At the PBE0-D3(BJ)/SMD//B3LYP-D4 level, the rupture of the Si–N linkage of the Si(OH)2-NH moiety in a ring-shaped silicon nitride model cluster, Si(OH)2NH(SiH2NH)3, by the HF2⁻ ion in water (3 additional explicit H₂O, etchant at 1 mol L⁻¹, associative reaction path) (remark: this method missed its lab check; the change with temperature is unreliable; ωB97M-V's Si-N barriers are far below those from measured etch rates) shows a per-bond log10 TST rate (rate in s⁻¹) for 1 M etchant at T = 80 °C of 2.8.
At the LC-ωPBE-D3(BJ)/SMD//B3LYP-D4 level, oxidative attack by H2O2 on the Si–H bond of SiF3-H in water (3 additional explicit water molecules, 1 M etchant, stepwise oxidation) (remark: this method missed its lab check; the change with temperature is unreliable) shows a per-bond log10 TST rate (rate in s⁻¹) for 1 M etchant at T = 80 °C of -2.3.
At the PBE0-D3(BJ)/SMD//B3LYP-D4 level, the aqueous cleavage of the In-N bond of In(OH)F(H2O)-NHIn(OH)2(H2O) (a cluster model of InN) by HF (3 further explicit waters, etchant at 1 mol/L, a path on which the metal first binds the new group) (remark: this method missed its lab check; the change with temperature is unreliable; the metal has fewer neighbors than in many solids, so may react far more easily than its film; the metal may hold too few waters; ωB97M-V's barriers on metals are below measured ones; forms with a further bridge, which can be much lower, were left out) shows a per-bond log10 TST rate (rate in s⁻¹) for 1 M etchant at T = 80 °C of 4.1.
According to LC-ωPBE-D3(BJ)/SMD//B3LYP-D4, HF2⁻-mediated Si–N bond breaking in the Si(NH2)2F-NHSiH3 cluster model of silicon nitride in water (3 additional explicit H₂O, etchant at 1 mol L⁻¹, associative reaction path) (remark: this method missed its lab check; the change with temperature is unreliable; probably overstates the barrier, as another protonated group would leave first; another path, with a much lower barrier, may be taken instead; ωB97M-V's Si-N barriers are far below those from measured etch rates) has a per-bond log10 TST rate (rate in s⁻¹) for 1 M etchant at T = 80 °C of 3.4.
At the PBE0-D3(BJ)/SMD//B3LYP-D4 level, Si–O hydrolysis (cluster: Si(OH)2F-OSiH3, model for: SiO2, reagent and solvent: water) (associative route in pure H₂O, 3 explicit waters in addition to the reactants) (remark: this method missed its lab check; the change with temperature is unreliable) shows a log10 k (Eyring, per bond, k in s⁻¹, 80 °C, pure water) of 3.5 and a log10 k (Eyring, per bond, k in s⁻¹, 160 °C, pure water) of 3.6.
According to ωB97M-V/C-PCM//B3LYP-D4, the aqueous oxidation of the Si-Si bond of SiH(OH)-SiH2 in the ring SiH(OH)(SiH2)4 (a cluster model of amorphous silicon) by peracetic acid (3 additional explicit water molecules, 1 M etchant, stepwise oxidation) (remark: this method missed its lab check; the change with temperature is unreliable) has a per-bond log10 TST rate (rate in s⁻¹) for 1 M etchant at T = 80 °C of -1.2.
According to LC-ωPBE-D3(BJ)/SMD//B3LYP-D4, Si(OH)2F–OSiH3 + H2O (aqueous Si–O cleavage assisted by NH3, SiO2 cluster model) (3 additional explicit H₂O, etchant at 1 mol L⁻¹, associative reaction path) (remark: this method missed its lab check; the change with temperature is unreliable) has a per-bond log10 TST rate (rate in s⁻¹) for 1 M etchant at T = 80 °C of 4.4.
At the ωB97M-V/C-PCM//B3LYP-D4 level, the wet-etch step in which HF in water breaks the Si-O bond of the SiO2 cluster model Si(OH)2F-OSi(OH)3 (3 additional explicit H₂O, etchant at 1 mol L⁻¹, associative reaction path) (remark: this method missed its lab check; the change with temperature is unreliable) shows a per-bond log10 TST rate (rate in s⁻¹) for 1 M etchant at T = 80 °C of 5.1.
At the LC-ωPBE-D3(BJ)/SMD//B3LYP-D4 level, the aqueous cleavage of the Hf-N bond of Hf(NH2)3-NHHf(NH2)3 (a cluster model of a nitrogen-rich nitride of Hf) by HF2⁻ (3 additional explicit H₂O, etchant at 1 mol L⁻¹, path starting with binding of the new group at the metal center) (remark: this method missed its lab check; the change with temperature is unreliable; the metal has fewer neighbors than in many solids, so may react far more easily than its film; the metal may hold too few waters; ωB97M-V's barriers on metals are below measured ones; forms with a further bridge, which can be much lower, were left out) shows a per-bond log10 TST rate (rate in s⁻¹) for 1 M etchant at T = 80 °C of 5.8.
At the DLPNO-CCSD(T)/CBS//B3LYP-D4 plus ωB97M-V/SMD solvation level, the SiF2O(SiH2O) ring + OH⁻ reaction (aqueous, Si-O cleavage at SiF2-O, strained SiO2 cluster model) (3 additional explicit H₂O, etchant at 1 mol L⁻¹, associative reaction path) (remark: this method missed its lab check; the change with temperature is unreliable; rough, as its top isn't a saddle) shows a per-bond log10 TST rate (rate in s⁻¹) for 1 M etchant at T = 80 °C of 5.9.
At the ωB97M-V/C-PCM//B3LYP-D4 level, the aqueous cleavage of the Si-N bond of Si(OH)3-NHSiH3 (a cluster model of silicon nitride) by water (3 further explicit waters, in pure water, associative path) (remark: this method missed its lab check; the change with temperature is unreliable; ωB97M-V's Si-N barriers are far below those from measured etch rates) shows a log10 k (Eyring, per bond, k in s⁻¹, 80 °C, pure water) of -1.7 and a log10 k (Eyring, per bond, k in s⁻¹, 160 °C, pure water) of -0.7.
According to PBE0-D3(BJ)/SMD//B3LYP-D4, Si-N bond scission by aqueous HF in Si(NH2)F2-NH2 (a model cluster for Si3N4) (3 additional explicit H₂O, etchant at 1 mol L⁻¹, associative reaction path) (remark: this method missed its lab check; the change with temperature is unreliable; ωB97M-V's Si-N barriers are far below those from measured etch rates) has a per-bond log10 TST rate (rate in s⁻¹) for 1 M etchant at T = 80 °C of 5.1.
According to PBE0-D3(BJ)/SMD//B3LYP-D4, the wet chemical oxidation of the Ge-Si bond in SiGe (cluster model GeH2(SiH3)-SiH3) by aqueous H2O2 (3 additional explicit water molecules, 1 M etchant, stepwise oxidation) (remark: this method missed its lab check; the change with temperature is unreliable; ωB97M-V's barriers for Ge and SiGe are far above those from measured etch rates) has a per-bond log10 TST rate (rate in s⁻¹) for 1 M etchant at T = 80 °C of -5.9.
At the r2SCAN-D4/SMD//B3LYP-D4 level, the aqueous oxidation of the Si-Si bond of Si(SiH3)(SnH3)(OH)-SiH3 (a cluster model of SiGeSn) by peracetic acid (3 further explicit waters, etchant at 1 mol/L, multistep oxidation) (remark: this method missed its lab check; the change with temperature is unreliable) shows a per-bond log10 TST rate (rate in s⁻¹) for 1 M etchant at T = 80 °C of 2.8.
At the PBE0-D3(BJ)/SMD//B3LYP-D4 level, the aqueous oxidation of the Si-As bond of Si(OH)3-AsH2 (a cluster model of arsenic-doped silicon) by peracetic acid (3 additional explicit water molecules, 1 M etchant, stepwise oxidation) (remark: this method missed its lab check; the change with temperature is unreliable; B3LYP-D4 and ωB97M-V disagree, so the saddle may be misplaced) shows a per-bond log10 TST rate (rate in s⁻¹) for 1 M etchant at T = 80 °C of 1.4.
According to LC-ωPBE-D3(BJ)/SMD//B3LYP-D4, the aqueous oxidation of the Si-As bond of SiH2(OH)-AsH2 (a cluster model of arsenic-doped silicon) by HO2⁻ (3 additional explicit water molecules, 1 M etchant, stepwise oxidation) (remark: this method missed its lab check; the change with temperature is unreliable) has a per-bond log10 TST rate (rate in s⁻¹) for 1 M etchant at T = 80 °C of 4.0.
According to DLPNO-CCSD(T)/CBS//B3LYP-D4 plus ωB97M-V/SMD solvation, the aqueous-phase Ge–Ge cleavage reaction of GeH2(GeH3)-GeH3 (a cluster model for Ge) with HF (3 extra explicit H2O, [etchant] = 1 M, direct route, no adduct) (remark: this method missed its lab check; the change with temperature is unreliable; ωB97M-V's barriers for Ge and SiGe are far above those from measured etch rates) has a per-bond log10 TST rate (rate in s⁻¹) for 1 M etchant at T = 80 °C of -15.0.
At the PBE0-D3(BJ)/SMD//B3LYP-D4 level, the aqueous SiH2(SiH3)-SiH3 + H2O reaction assisted by NH3 (Si–Si cleavage in a cluster model of silicon) (3 additional explicit H₂O, etchant at 1 mol L⁻¹, associative reaction path) (remark: this method missed its lab check; the change with temperature is unreliable) shows a per-bond log10 TST rate (rate in s⁻¹) for 1 M etchant at T = 80 °C of -0.7.
At the LC-ωPBE-D3(BJ)/SMD//B3LYP-D4 level, aqueous-phase Si–O bond scission by HF + H3O⁺ in the SiO2 model cluster SiF3-OSi(OH)2F (3 additional explicit water molecules, 1 M preassociated etchant, associative pathway) (remark: this method missed its lab check; the change with temperature is unreliable) shows a base-10 logarithm of the per-bond Eyring rate in s⁻¹ at 80 °C and a pre-associated etchant concentration of 1 mol L⁻¹ of 3.8.
According to ωB97M-V/C-PCM//B3LYP-D4, the aqueous cleavage of the Si-O bond of Si(CH(CH3)2)(OH)2-OSiH3 (a cluster model of a low-k film or a silane's monolayer) by OH⁻ (3 additional explicit H₂O, etchant at 1 mol L⁻¹, associative reaction path) (remark: this method missed its lab check; the change with temperature is unreliable) has a per-bond log10 TST rate (rate in s⁻¹) for 1 M etchant at T = 80 °C of 4.6.
At the r2SCAN-D4/SMD//B3LYP-D4 level, Si-N bond scission by aqueous HF in Si(NH2)2F-NHSiH3 (a model cluster for Si3N4) (4 additional explicit H₂O, etchant at 1 mol L⁻¹, associative reaction path) (remark: this method missed its lab check; the change with temperature is unreliable; probably overstates the barrier, as another protonated group would leave first; ωB97M-V's Si-N barriers are far below those from measured etch rates) shows a per-bond log10 TST rate (rate in s⁻¹) for 1 M etchant at T = 80 °C of 4.8.
At the ωB97M-V/C-PCM//B3LYP-D4 level, the aqueous GeH2(OH)-SnH3 + HF2⁻ reaction (Ge–Sn cleavage, GeSn cluster model) (3 extra explicit H2O, [etchant] = 1 M, direct route, no adduct) (remark: this method missed its lab check; the change with temperature is unreliable) shows a per-bond log10 TST rate (rate in s⁻¹) for 1 M etchant at T = 80 °C of -3.1.
At the ωB97M-V/C-PCM//B3LYP-D4 level, the aqueous cleavage of the Si-H bond of Si(AsH2)(SiH3)(OH)-H (a cluster model of silicon with arsenic) by F⁻ (3 additional explicit H₂O, etchant at 1 mol L⁻¹, associative reaction path) (remark: this method missed its lab check; the change with temperature is unreliable) shows a per-bond log10 TST rate (rate in s⁻¹) for 1 M etchant at T = 80 °C of -0.7.
According to ωB97M-V/C-PCM//B3LYP-D4, the aqueous-phase reaction of F⁻/NH4⁺ with the low-k OSG model cluster Si(OH)3–CH3 that breaks the Si–C bond (3 additional explicit water molecules, 1 M preassociated etchant, associative pathway) (remark: this method missed its lab check; the change with temperature is unreliable) has a base-10 logarithm of the per-bond Eyring rate in s⁻¹ at 80 °C and a pre-associated etchant concentration of 1 mol L⁻¹ of -12.7.